DFT results

[DFT (r2SCAN)] amorphous In-Zn-O with In:Zn = 1:1, In atom (bonded to 6 O at 2.15 to 2.26 Å), pristine structure from quench run 1 (remark: such values missed their lab check, which had only other elements; a learned potential made the glass): quadrupole coupling C_Q of ¹¹⁵In = -159 MHz, field-gradient asymmetry η = 0.78
[HSE06 on r2SCAN geometries] amorphous In-Ga-Zn-O (In:Ga:Zn = 2:1:2), In atom (bonded to 6 O at 2.05 to 2.31 Å), pristine structure from quench run 1 (remark: such values missed their lab check, which had only other elements; a learned potential made the glass): quadrupole coupling C_Q of ¹¹⁵In = 186 MHz
[r2SCAN with semicore states] amorphous In-Ga-Zn-O (In:Ga:Zn = 3:1:2), In atom (bonded to 6 O at 2.08 to 2.37 Å), pristine structure from quench run 2 (remark: such values missed their lab check, which had only other elements; a learned potential made the glass): quadrupole coupling C_Q of ¹¹⁵In = 186 MHz
[LAK on r2SCAN geometries] amorphous In-Ga-Zn oxide (In:Ga:Zn = 1:3:2), In atom (bonded to 5 O at 2.09 to 2.19 Å), defect-free, quenched sample 3 (remark: such values missed their lab check, which had only other elements; a learned potential made the glass): quadrupole coupling C_Q of ¹¹⁵In = 134 MHz
[HSE06 on r2SCAN geometries] amorphous InGaZnO4, In atom (bonded to 6 O; 2.59 Å from the defect) at interstitial H (charge +1; as a hydroxyl; nearest metals Zn at 2.2 Å, In at 2.6 Å, Ga at 2.7 Å, In at 2.8 Å and Ga at 2.9 Å) (remark: such values missed their lab check, which had only other elements; a learned potential made the glass): quadrupole coupling C_Q of ¹¹⁵In = -263 MHz
[DFT (r2SCAN)] amorphous In-Ga-Zn-O (In:Ga:Zn = 4:1:1), In atom (bonded to 4 O; to 5 O without the defect; 3.38 Å from the defect) at an O vacancy (charge +2; the missing O was bonded to 4 In; nearest metals In at 2.2 Å, In at 2.2 Å, In at 2.7 Å, In at 3.4 Å and In at 3.7 Å) (remark: such values missed their lab check, which had only other elements; a learned potential made the glass; includes a lasting rearrangement of the glass; the sign means little, as η is near 1): quadrupole coupling C_Q of ¹¹⁵In = -239 MHz, field-gradient asymmetry η = 0.94
[HSE06 on r2SCAN geometries] amorphous In-Ga-Zn oxide (In:Ga:Zn = 5:1:3), In atom (bonded to 6 O at 2.13 to 2.47 Å), defect-free, quenched sample 4 (remark: such values missed their lab check, which had only other elements; a learned potential made the glass): quadrupole coupling C_Q of ¹¹⁵In = 241 MHz
[HSE06 on r2SCAN geometries] amorphous In-Ga-Zn-O (In:Ga:Zn = 1:2:1), In atom (bonded to 5 O; 3.48 Å from the defect) at an O vacancy (charge 0; the missing O was bonded to 1 In, 2 Ga and 1 Zn; nearest metals Ga at 1.6 Å, In at 1.6 Å, Zn at 1.9 Å, Ga at 3.2 Å and Ga at 3.2 Å) (remark: such values missed their lab check, which had only other elements; a learned potential made the glass; includes a lasting rearrangement of the glass; the sign means little, as η is near 1): quadrupole coupling C_Q of ¹¹⁵In = 259 MHz